DFT results

crystal & space group & system & functional & remark & result & measured \\
\hline
Mg2ScCu & P4mm & neutral Cu antisite on the Mg site (12-fold site), 32 atoms/cell & DFT (r2SCAN) & - & density of states N(E) averaged over approximately EF ± 0.4 eV 0.542 states/eV per atom & - \\
Y4Ga2O (100) surface & I4/mmm & 6.7 Å thick film & r2SCAN+D3(BJ) & - & surface formation energy 1.33 J m-2 & - \\
Ag5ZnIn & P4/mmm & Mg incorporated on the In sublattice, substituted fraction x = 1/4 & DFT (r2SCAN) & - & a 4.192 Å; c-axis length 7.283 Å; average bond length at the dopant site (12 nearest neighbors) 2.932 Å; relative variation of the volume per atom -0.755 % & - \\
barium titanate (001) surface & P2_1/m & 18.9 Å thick film & hybrid DFT (HSE06) & - & theoretical E_gap 5.21 eV & bulk BaTiO3 (tetragonal perovskite): band gap 3.2 eV (approximate value) \\
La4CuO7 & C2/m & Hf incorporated on the La sublattice (8-fold site), substituted fraction x = 1/12 & hybrid DFT (HSE06) & - & density of states N(E) averaged over approximately EF ± 0.4 eV 0.034 states/eV per atom & - \\
VPd3 & Pm-3m & Zr substituting for V, 1 in 8 & HSEsol & not the ground state; doubtful: the run may have ended in a false, metastable or unconverged electronic or spin state & density of states N(E) averaged over approximately EF ± 0.4 eV 0.431 states/eV per atom; spin polarization near the Fermi level 48.86 %; net spin magnetic moment per cell 11.79 μB; largest on-site spin moment 1.984 μB & - \\
ScAgGa & P-6m2 & Pd incorporated on the Ag sublattice, dopant: Pd, 8.33% & SOGGA & - & density of states N(E) averaged over approximately EF ± 0.4 eV 0.621 states/eV per atom & - \\
Sc2RuBi (110) surface & P4/mmm & 4.6 Å thick film & DFT (r2SCAN) & - & WF 4.03 eV & - \\